r2SCAN+rVV10 predicts that a TiAl(101) coating on β-YF3-structured YF3(111) (remark: this method failed a lab check: a work of adhesion's change between two substrates) has an interfacial cleavage energy of 0.89 J/m^2, a work of adhesion (capped at twice the metal surface energy) of 0.89 J/m^2 and a contact angle θ of 124 deg. r2SCAN+rVV10 predicts that the Ag(111)/HfIr3(111) interface has a work of separation (WoS) of 3.22 J/m^2, a shortest film–substrate distance of 2.85 Å and a contact potential difference Φ(film) − Φ(substrate) of -0.23 eV. r2SCAN+rVV10 gives the Te(10-10)/VFeSb(100) interface a work of separation (WoS) of 1.95 J/m^2, a shortest film–substrate distance of 2.57 Å and an interfacial dipole of 0.90 eV. r2SCAN+rVV10 predicts that the Ti2AlN(0001)/Ca2ZnN2(001) interface (remark: this method failed a lab check: work of separation) has a work of separation (WoS) of 3.08 J/m^2.